DFT results

Calculations on KTlFeCl5 (C2/c) with r2SCAN+U+rVV10 yield a m* of holes at 19° from the normal to (100) of 1.8 mₑ, a b-axis hole effective mass of 8.8 mₑ and a hole effective mass mh* at 19° from [001] of 29 mₑ.
With r²SCAN, we obtain for GaZn2PN4 (I-4, no. 82) a basal-plane hole effective mass of 1.0 mₑ and a hole effective mass along the c axis of 1.4 mₑ.
With r2SCAN+rVV10, we obtain for Rb5As2Br2 (Cmce, no. 64) a hole effective mass along the c axis of 23 mₑ and a b-axis hole effective mass of 26 mₑ.
With r2SCAN+rVV10, we obtain for K3LiU3S8 (R-3m) a basal-plane hole effective mass of 4.9 mₑ.